DFT results

[DFT (PBEsol)] TiO2 with a rutile-type crystal structure, pseudomorphic (111) layer on MoO2, C2/c symmetry (remark: not checked against measurements): strain energy relative to the stress-free cell = 58.2 meV per formula unit, mean in-plane stress (positive if tensile) = 5.9 GPa, strain imposed on the film's plane through the basal lattice constant (positive if tensile) = 5.49 %, strain imposed on the film's plane through lattice constant c (positive if tensile) = -5.65 %
[DFT (PBEsol)] SrTiO3 (perovskite, 4 f.u. cell, 1 Zr in place of Ti), (001) epitaxy on SrVO3, misfit fully accommodated elastically, film symmetry P4 (remark: not checked against measurements; for one orientation of the dopants): strain energy relative to the stress-free cell = 90.6 meV per formula unit, mean in-plane stress (positive if tensile) = -8.8 GPa, imposed biaxial strain (positive if tensile) = -3.46 %
[r2SCAN+rVV10] TiO2:Al,Ta (rutile, 1 Al_Ti + 1 Ta_Ti in 8 f.u.), most stable configuration found, (001)-oriented film, 0% in-plane biaxial strain, Cm symmetry (remark: not checked against measurements): strain energy relative to the stress-free cell = 0.0 meV per formula unit, mean in-plane stress (positive if tensile) = 0.0 GPa
[r2SCAN+rVV10] Ruddlesden-Popper-type Ca3Ti2O7, (001) film at +2% biaxial strain, space group Cmc21 (remark: not checked against measurements): strain energy relative to the stress-free cell = 78.3 meV per formula unit, mean in-plane stress (positive if tensile) = 4.0 GPa
[r2SCAN+rVV10] TiO2 with a rutile-type crystal structure, (110) film strained 50% of the way to the lattice of SnO2, space group Ima2 (remark: not checked against measurements): strain energy relative to the stress-free cell = 88.3 meV per formula unit, mean in-plane stress (positive if tensile) = 11.8 GPa, strain imposed on the film's plane through the basal lattice constant (positive if tensile) = 1.78 %, strain imposed on the film's plane through lattice constant c (positive if tensile) = 4.24 %
[DFT-LDA] SrTiO3 (perovskite, 8 f.u. cell, 4 Ca in place of Sr), one quasi-random cell, (001) film at -1% biaxial strain, space group Pm (remark: not checked against measurements; the perovskite cell's tilts and polarity may come from its cation order; for one orientation of the dopants): strain energy relative to the stress-free cell = 14.7 meV per formula unit
[r2SCAN+rVV10] perovskite SrTiO3, (110) film clamped to the lattice of SrIrO3, space group Cc (remark: not checked against measurements; its symmetry isn't settled): strain energy relative to the stress-free cell = 10.0 meV per formula unit, mean in-plane stress (positive if tensile) = 2.9 GPa, imposed biaxial strain (positive if tensile) = 0.94 %
[r2SCAN+rVV10] TiO2 with a rutile-type crystal structure, (100) film clamped to the lattice of RuO2, space group Pnn2 (remark: not checked against measurements): strain energy relative to the stress-free cell = 87.1 meV per formula unit, mean in-plane stress (positive if tensile) = 5.9 GPa, strain imposed on the film's plane through the basal lattice constant (positive if tensile) = -2.57 %, strain imposed on the film's plane through lattice constant c (positive if tensile) = 5.26 %
[r2SCAN+rVV10] rock-salt MgO with 4 Be for Mg in 16 formula units, one quasi-random cell, (111) film clamped to the lattice of NbN, space group P1 (remark: not checked against measurements; the rock-salt cell is probably only metastable; the rock-salt cell is far from its ideal form; for one orientation of the dopants): strain energy relative to the stress-free cell = 55.8 meV per formula unit, mean in-plane stress (positive if tensile) = -0.3 GPa, imposed biaxial strain (positive if tensile) = 5.99 %
[DFT (PBEsol)] rutile TiO2, (101) film clamped to the lattice of WO2, space group P1 (remark: not checked against measurements): strain energy relative to the stress-free cell = 114.8 meV per formula unit, mean in-plane stress (positive if tensile) = 9.9 GPa, strain imposed on the film's plane through the basal lattice constant (positive if tensile) = 6.46 %, strain imposed on the film's plane through lattice constant c (positive if tensile) = -5.80 %
[r2SCAN+rVV10] Ruddlesden-Popper-type Ba2HfO4, (001)-oriented film under +2% biaxial strain, space group I4/mmm (remark: not checked against measurements; functionals give different space groups): strain energy relative to the stress-free cell = 73.2 meV per formula unit, mean in-plane stress (positive if tensile) = 4.8 GPa
[r2SCAN+rVV10] SrTiO3 (perovskite, 4 f.u. cell, 1 Ba in place of Sr), (110)-oriented film under 0% biaxial strain, space group Pm (remark: not checked against measurements; for one orientation of the dopants): strain energy relative to the stress-free cell = 0.0 meV per formula unit, mean in-plane stress (positive if tensile) = 0.1 GPa
[DFT-LDA] Sc-substituted rutile TiO2 (8-f.u. supercell, 2 Sc_Ti, 1 oxygen vacancy), lowest-energy arrangement considered, (101) film with in-plane lattice parameters fixed to those of RuO2, SG P1 (remark: not checked against measurements): strain energy relative to the stress-free cell = 45.9 meV per formula unit, mean in-plane stress (positive if tensile) = -8.8 GPa, strain imposed on the film's plane through the basal lattice constant (positive if tensile) = -3.60 %, strain imposed on the film's plane through lattice constant c (positive if tensile) = 1.79 %
[DFT (PBEsol)] Al-substituted rutile TiO2 (8-f.u. supercell, 2 Al_Ti, 1 oxygen vacancy), most stable configuration found, (110)-oriented film, +2% in-plane biaxial strain, Cm symmetry (remark: not checked against measurements): strain energy relative to the stress-free cell = 33.8 meV per formula unit, mean in-plane stress (positive if tensile) = 8.1 GPa
[r2SCAN+rVV10] TiO2 with a rutile-type crystal structure, (101) film, in-plane lattice fixed 25% of the way from stress-free to that of IrO2, P21/c structure (remark: not checked against measurements): strain energy relative to the stress-free cell = 0.6 meV per formula unit, mean in-plane stress (positive if tensile) = -0.8 GPa, strain imposed on the film's plane through the basal lattice constant (positive if tensile) = -0.60 %, strain imposed on the film's plane through lattice constant c (positive if tensile) = 1.78 %
[r2SCAN+rVV10] rocksalt-structured MgO, (111)-oriented film under +1% biaxial strain, space group R-3m (remark: not checked against measurements): strain energy relative to the stress-free cell = 4.9 meV per formula unit, mean in-plane stress (positive if tensile) = 4.1 GPa
[DFT-LDA] perovskite (SrTiO3)_4 containing 1 Sr-site La and 1 Ti-site Al, lowest-energy arrangement considered, (001) film with in-plane lattice parameters fixed to those of SrVO3, SG P2 (remark: not checked against measurements; for one orientation of the dopants): strain energy relative to the stress-free cell = 9.4 meV per formula unit, mean in-plane stress (positive if tensile) = -3.2 GPa, imposed biaxial strain (positive if tensile) = -1.29 %
[r2SCAN+rVV10] Ruddlesden-Popper-type Sr5Ti4O13, (001) film at -2% biaxial strain, space group Ccce (remark: not checked against measurements): strain energy relative to the stress-free cell = 226.5 meV per formula unit, mean in-plane stress (positive if tensile) = -6.8 GPa
[DFT (PBEsol)] perovskite SrTiO3, (110) film clamped to the lattice of SrMoO3, space group P1 (remark: not checked against measurements): strain energy relative to the stress-free cell = 23.4 meV per formula unit, mean in-plane stress (positive if tensile) = 4.2 GPa, imposed biaxial strain (positive if tensile) = 1.50 %
[r2SCAN+rVV10] TiO2:Si (rutile, 1 Si_Ti in 8 f.u.), (110)-oriented film under 0% biaxial strain, space group C2/m (remark: not checked against measurements; for one orientation of the dopants): strain energy relative to the stress-free cell = 0.0 meV per formula unit, mean in-plane stress (positive if tensile) = 0.0 GPa
[DFT-LDA] SrTiO3 (perovskite, 4 f.u. cell, 1 Zr in place of Ti), (001)-oriented film under -2% biaxial strain, space group P4 (remark: not checked against measurements; for one orientation of the dopants): strain energy relative to the stress-free cell = 20.7 meV per formula unit, mean in-plane stress (positive if tensile) = -4.4 GPa
[DFT-LDA] perovskite (SrTiO3)_4 containing 1 Sr-site La and 1 Ti-site Al, (001) film, biaxial strain ε = 0%, minimum-energy configuration among those sampled, P1 (remark: not checked against measurements; for one orientation of the dopants): strain energy relative to the stress-free cell = 2.1 meV per formula unit, mean in-plane stress (positive if tensile) = 1.3 GPa
[r2SCAN+rVV10] perovskite SrTiO3 with 4 Ba for Sr in 8 formula units, one quasi-random cell, (001) film at -1% biaxial strain, space group P42mc (remark: not checked against measurements; for one orientation of the dopants): strain energy relative to the stress-free cell = 5.0 meV per formula unit, mean in-plane stress (positive if tensile) = -1.8 GPa
[DFT-LDA] rock-salt MgO supercell with 4 of its 16 Mg atoms replaced by Be, disorder represented by one quasirandom cell (P1), (111) film with both in-plane strains at +2% (remark: not checked against measurements; for one orientation of the dopants): strain energy relative to the stress-free cell = 13.9 meV per formula unit, mean in-plane stress (positive if tensile) = 6.1 GPa
[DFT (PBEsol)] Ruddlesden-Popper-type Sr3Ti2O7, pseudomorphic (001) layer on SrRuO3, I4/mmm symmetry (remark: not checked against measurements): strain energy relative to the stress-free cell = 3.7 meV per formula unit, mean in-plane stress (positive if tensile) = 1.1 GPa, imposed biaxial strain (positive if tensile) = 0.35 %
[r2SCAN+rVV10] SrTiO3 (perovskite), Cc phase under +1% (111) epitaxial strain (remark: not checked against measurements): strain energy relative to the stress-free cell = 12.3 meV per formula unit, mean in-plane stress (positive if tensile) = 3.3 GPa
[r2SCAN+rVV10] Al-substituted rutile TiO2 (16-f.u. supercell, 2 Al_Ti, 1 oxygen vacancy), lowest arrangement found, (110) film strained 50% of the way to the lattice of MoO2, space group Cm (remark: not checked against measurements; the rutile cell can't hold a distortion that may lower it; for one orientation of the dopants): strain energy relative to the stress-free cell = 46.9 meV per formula unit, mean in-plane stress (positive if tensile) = 0.1 GPa, strain imposed on the film's plane through the basal lattice constant (positive if tensile) = 3.06 %, strain imposed on the film's plane through lattice constant c (positive if tensile) = -2.72 %
[r2SCAN+rVV10] TiO2:Sn (rutile, 1 Sn_Ti in 8 f.u.), (110) epitaxy on IrO2, misfit fully accommodated elastically, film symmetry P1 (remark: not checked against measurements): strain energy relative to the stress-free cell = 117.3 meV per formula unit, mean in-plane stress (positive if tensile) = 5.5 GPa, strain imposed on the film's plane through the basal lattice constant (positive if tensile) = -2.95 %, strain imposed on the film's plane through lattice constant c (positive if tensile) = 5.97 %
[r2SCAN+rVV10] rutile TiO2 with 2 La for Ti and 1 O vacancy in 8 formula units, lowest arrangement found, (101) film clamped to the lattice of MoO2, space group P1 (remark: not checked against measurements; the rutile cell is probably only metastable; the rutile cell is partly reconstructed; for one orientation of the dopants): strain energy relative to the stress-free cell = 58.3 meV per formula unit, mean in-plane stress (positive if tensile) = -6.2 GPa, strain imposed on the film's plane through the basal lattice constant (positive if tensile) = -2.82 %, strain imposed on the film's plane through lattice constant c (positive if tensile) = -9.96 %
[DFT-LDA] TiO2 (structure type: anatase), (001) film, in-plane lattice fixed 50% of the way from stress-free to that of SrRuO3, I41/amd structure (remark: not checked against measurements): strain energy relative to the stress-free cell = 17.0 meV per formula unit, mean in-plane stress (positive if tensile) = 5.1 GPa, imposed biaxial strain (positive if tensile) = 1.63 %
[DFT (PBEsol)] SrSnO3 (perovskite), orthorhombic Pnma film, (001) epitaxy, isotropic in-plane strain 0% (remark: not checked against measurements): strain energy relative to the stress-free cell = 0.0 meV per formula unit, mean in-plane stress (positive if tensile) = 0.1 GPa
[DFT (PBEsol)] TiO2 (structure type: anatase), (112)-oriented film under -3% biaxial strain, space group C2/c (remark: not checked against measurements): strain energy relative to the stress-free cell = 43.6 meV per formula unit, mean in-plane stress (positive if tensile) = -6.9 GPa